Computed values

Rb₃KPd₂O₄ (Pmm2) by r²SCAN → ρ 5.44 g/cm^3, E$_{compound}$ − E$_{competing}$ phases 4 meV/atom, cohesive energy per atom 3.40 eV per atom
marcasite-type osmium diantimonide by r²SCAN+rVV10 → ρ 11.19 g/cm^3, E$_{compound}$ − E$_{competing}$ phases -64 meV/atom, cohesive energy per atom 4.79 eV per atom [measured: density 11.291 g/cm³ (loellingite)]
Th$_2$ScTe$_4$ (C2/m) by r²SCAN+rVV10 → ρ 7.54 g/cm^3, E$_{compound}$ − E$_{competing}$ phases 65 meV/atom, cohesive energy per atom 5.19 eV per atom, D(E$_F$) 0.37 per eV per atom
vacancy-ordered double perovskite cesium hexabromostannate(IV) by r²SCAN → ρ 4.33 g/cm^3, cohesive energy per atom 2.85 eV per atom
Cs3AsO4 (Imm2) by r²SCAN → ρ 4.66 g/cm^3, E$_{compound}$ − E$_{competing}$ phases 31 meV/atom, cohesive energy per atom 3.86 eV per atom
BiBaI (P4/nmm) by r²SCAN+rVV10 → ρ 6.80 g/cm^3, cohesive energy per atom 3.57 eV per atom, D(E$_F$) 0.13 per eV per atom
BaK$_3$SbTe (Pmmn) by r²SCAN+rVV10 → ρ 3.71 g/cm^3, E$_{compound}$ − E$_{competing}$ phases 18 meV/atom, cohesive energy per atom 2.81 eV per atom
ThSbTe (Immm) by PBE → ρ 8.22 g/cm^3, E$_{compound}$ − E$_{competing}$ phases 63 meV/atom, cohesive energy per atom 4.78 eV per atom, D(E$_F$) 0.31 per eV per atom
Na2VO2N (C2221) by r²SCAN+rVV10 → ρ 2.82 g/cm^3, E$_{compound}$ − E$_{competing}$ phases 35 meV/atom, cohesive energy per atom 4.80 eV per atom
AlTc$_2$Mo (Fm$\bar{3}$m) by r²SCAN → ρ 9.14 g/cm^3, E$_{compound}$ − E$_{competing}$ phases 49 meV/atom, cohesive energy per atom 5.73 eV per atom, D(E$_F$) 0.74 per eV per atom
eitelite Na$_2$MgC$_2$O$_6$ by r²SCAN → ρ 2.77 g/cm^3, E$_{compound}$ − E$_{competing}$ phases -9 meV/atom, cohesive energy per atom 5.32 eV per atom [measured: density 2.734 g/cm³ (hexagonal, single crystal)]
orthorhombic monobasic potassium phosphate by r²SCAN+rVV10 → ρ 2.40 g/cm^3, E$_{compound}$ − E$_{competing}$ phases -25 meV/atom, cohesive energy per atom 4.57 eV per atom [measured: KH2PO4 (phase not stated): density 2.338 g/cm³ (tetragonal)]
BiCa$_3$Br$_3$ (Pm$\bar{3}$m) by r²SCAN+rVV10 → ρ 4.14 g/cm^3, E$_{compound}$ − E$_{competing}$ phases 19 meV/atom, cohesive energy per atom 3.81 eV per atom
SnTl$_2$Na (P4/mmm) by r²SCAN → ρ 8.39 g/cm^3, E$_{compound}$ − E$_{competing}$ phases 58 meV/atom, cohesive energy per atom 2.20 eV per atom, D(E$_F$) 0.37 per eV per atom
Ga$_4$Ir$_4$Sr$_3$ (I$\bar{4}$3m) by PBEsol → ρ 9.49 g/cm^3, D(E$_F$) 0.56 per eV per atom
NaCa2YO4 (Pmmm) by r²SCAN+rVV10 → ρ 3.91 g/cm^3, cohesive energy per atom 5.84 eV per atom
NaAuS$_2$H$_2$ (P$\bar{1}$) by r²SCAN+rVV10 → ρ 4.25 g/cm^3, cohesive energy per atom 3.07 eV per atom
NbHgS$_2$ (P$\bar{6}$m2) by r²SCAN+rVV10 → ρ 7.01 g/cm^3, E$_{compound}$ − E$_{competing}$ phases 30 meV/atom, cohesive energy per atom 4.33 eV per atom, D(E$_F$) 0.50 per eV per atom
Li$_2$GeP$_2$ (Fdd2) by r²SCAN → ρ 2.69 g/cm^3, cohesive energy per atom 3.26 eV per atom
Cs$_2$PoS$_2$ (Immm) by r²SCAN → ρ 5.05 g/cm^3, E$_{compound}$ − E$_{competing}$ phases -47 meV/atom, cohesive energy per atom 2.88 eV per atom
hexagonal zinc monoselenide by LDA → ρ 5.55 g/cm^3 [measured: density 5.26 g/cm³ (wurtzite, 300 K)]
Cu3TaPdTe4 (P-43m) by r²SCAN → ρ 7.38 g/cm^3, E$_{compound}$ − E$_{competing}$ phases 143 meV/atom, cohesive energy per atom 3.83 eV per atom
SnPbSr (P$\bar{3}$m1) by r²SCAN+rVV10 → ρ 6.84 g/cm^3, E$_{compound}$ − E$_{competing}$ phases 44 meV/atom, cohesive energy per atom 3.39 eV per atom, D(E$_F$) 0.07 per eV per atom
BaLiSb (P6$_3$/mmc) by r²SCAN+rVV10 → ρ 4.66 g/cm^3, E$_{compound}$ − E$_{competing}$ phases -69 meV/atom, cohesive energy per atom 3.36 eV per atom
CuPt$_2$Li (Imma) by r²SCAN → ρ 13.90 g/cm^3, E$_{compound}$ − E$_{competing}$ phases 54 meV/atom, cohesive energy per atom 4.59 eV per atom, D(E$_F$) 0.46 per eV per atom
ZrCdN$_2$ (R$\bar{3}$m) by r²SCAN → ρ 7.47 g/cm^3, cohesive energy per atom 5.00 eV per atom
Ru$_3$UB (Pm$\bar{3}$m) by r²SCAN → ρ 12.70 g/cm^3, E$_{compound}$ − E$_{competing}$ phases 57 meV/atom, cohesive energy per atom 6.54 eV per atom, D(E$_F$) 0.85 per eV per atom
BTON (Ima2) by r²SCAN → ρ 8.61 g/cm^3, E$_{compound}$ − E$_{competing}$ phases 11 meV/atom, cohesive energy per atom 6.74 eV per atom
Ir$_2$SrS$_4$ (C2/m) by r²SCAN → ρ 6.83 g/cm^3, E$_{compound}$ − E$_{competing}$ phases 84 meV/atom
bismuth orthotantalate (P2/c) by r²SCAN → ρ 9.43 g/cm^3, E$_{compound}$ − E$_{competing}$ phases 30 meV/atom, cohesive energy per atom 6.00 eV per atom [measured: BiTaO4 (phase not stated): density 9.149 g/cm³ (from XRD lattice parameters)]
rubidium hexafluorostannate(IV) (Fm$\bar{3}$m) by r²SCAN → ρ 4.03 g/cm^3, E$_{compound}$ − E$_{competing}$ phases 34 meV/atom, cohesive energy per atom 4.08 eV per atom
GaPtBa$_2$ (R3m) by PBEsol → ρ 6.13 g/cm^3, D(E$_F$) 1.02 per eV per atom